{"compound": "AgTeSe4", "space_group": "P2/c", "system": "(110) surface, 7.9 Å film", "method": "hybrid DFT (HSE06)", "theoretical Eg [eV]": 0.00}
{"compound": "hexagonal La6GaSb2(10-10) slab", "space_group": "P-62m", "system": "7.4 Å thick film", "method": "HISS", "theoretical Eg [eV]": 0.00}
{"compound": "orthorhombic TaPt5(010) slab", "space_group": "Cmmm", "system": "17.7 Å thick film", "method": "DFT (r2SCAN)", "theoretical Eg [eV]": 0.00}
{"compound": "tetragonal SmCu2Sn2", "space_group": "P4/nmm", "method": "mTASK", "theoretical Eg [eV]": 0.00}
{"compound": "orthorhombic Hf2ZrAlN", "space_group": "Cmc21", "method": "DFT (r2SCAN)", "theoretical Eg [eV]": 0.00}
{"compound": "orthorhombic NaLiH2Se2", "space_group": "Pnn2", "method": "DFT (PBEsol)", "theoretical Eg [eV]": 2.60}
{"compound": "tetragonal Sn2HgS3(001) slab", "space_group": "I4/mmm", "system": "17.7 Å thick film", "method": "r2SCAN+SOC", "theoretical Eg [eV]": 0.00}
{"compound": "rhombohedral FeCoPtNi(11-20) slab", "space_group": "R3m", "system": "3.9 Å thick film", "method": "hybrid DFT (HSE06)", "theoretical Eg [eV]": 0.00}
{"compound": "RuFeIr4", "space_group": "Pmmm", "system": "(110) surface, 4.4 Å film", "method": "PBEsol+DMFT", "theoretical Eg [eV]": 0.00}
{"compound": "Sr5Ga2", "space_group": "C2/c", "system": "(001) surface, 8.1 Å film", "method": "r2SCAN+SOC", "theoretical Eg [eV]": 0.00}
{"compound": "rhombohedral BeHgS2(11-20) slab", "space_group": "R3m", "system": "3.7 Å thick film", "method": "DFT (r2SCAN)", "theoretical Eg [eV]": 2.71}
{"compound": "hexagonal La6In2Al", "space_group": "P-62m", "method": "mBEEF", "theoretical Eg [eV]": 0.00}
{"compound": "tetragonal YbScBi4O8I2", "space_group": "I4/mmm", "method": "DFT (PBEsol)", "remark": "4f levels left out", "theoretical Eg [eV]": 0.00}
{"compound": "AuBiTe", "space_group": "P213", "system": "(001) surface, 13.8 Å film", "method": "hybrid DFT (HSE06)", "theoretical Eg [eV]": 0.00}
{"compound": "La3P2S", "space_group": "P-3m1", "system": "(11-20) surface, 6.3 Å film", "method": "hybrid DFT (HSE06)", "theoretical Eg [eV]": 0.00}
{"compound": "tetragonal MnRh5In4(110) slab", "space_group": "P4/mmm", "system": "4.5 Å thick film", "method": "HSE03", "theoretical Eg [eV]": 0.00}
{"compound": "orthorhombic TaWS4", "space_group": "Pmma", "method": "HSE06+D3(BJ)", "theoretical Eg [eV]": 0.00}
{"compound": "CsVSe3", "space_group": "C2221", "system": "(110) surface, 19.4 Å film", "method": "HISS", "theoretical Eg [eV]": 0.00}
{"compound": "orthorhombic FePd3Cu(100) slab", "space_group": "Cmcm", "system": "3.9 Å thick film", "method": "hybrid DFT (HSE06)", "theoretical Eg [eV]": 0.00}
{"compound": "tetragonal Sr2ScAg4Ge3", "space_group": "P-4m2", "method": "DFT (PBEsol)", "theoretical Eg [eV]": 0.00}
{"compound": "Sr2PdCuAs4", "system": "(110) film, about 8 Å thick (on the ordered crystal's own axes)", "method": "BEEF-vdW", "theoretical Eg [eV]": 0.00}
{"compound": "monoclinic Sr2CaCu3O6", "space_group": "C2/m", "method": "hybrid DFT (HSE06)", "theoretical Eg [eV]": 0.00}
{"compound": "TaRu2In", "space_group": "Fm-3m", "system": "(110) surface, 6.7 Å film", "method": "DFT (r2SCAN)", "theoretical Eg [eV]": 0.00}
{"compound": "In2Al2BAs2P3", "space_group": "Cm", "method": "hybrid DFT (HSE06)", "theoretical Eg [eV]": 1.37}
{"compound": "orthorhombic Ta2Ti3WRu6", "space_group": "Immm", "method": "DFT (PBEsol)", "theoretical Eg [eV]": 0.00}
{"compound": "Sc2AlN3", "space_group": "C2/m", "method": "GW (G₀W₀@r2SCAN)", "theoretical Eg [eV]": 1.44}
{"compound": "trigonal WMoRu6(10-11) slab", "space_group": "P-3m1", "system": "8.3 Å thick film", "method": "DFT (r2SCAN)", "theoretical Eg [eV]": 0.00}
{"compound": "tetragonal ZrFe4Si2(001) slab", "space_group": "P42/mnm", "system": "5.5 Å thick film", "method": "PBEsol+DMFT", "theoretical Eg [eV]": 0.00}
{"compound": "monoclinic Sc4SbBi3", "space_group": "P2/c", "method": "hybrid DFT (HSE06)", "theoretical Eg [eV]": 0.00}
{"compound": "Pb4SnSe5", "space_group": "C2/m", "system": "(100) surface, 12.4 Å film", "method": "HSE12", "theoretical Eg [eV]": 1.36}
{"compound": "orthorhombic Ti5TaCo6(010) slab", "space_group": "Cmmm", "system": "6.3 Å thick film", "method": "PBEsol+DMFT", "theoretical Eg [eV]": 0.00}
{"compound": "trigonal La2PdAl6(10-10) slab", "space_group": "P-3m1", "system": "21.0 Å thick film", "method": "TASK", "theoretical Eg [eV]": 0.00}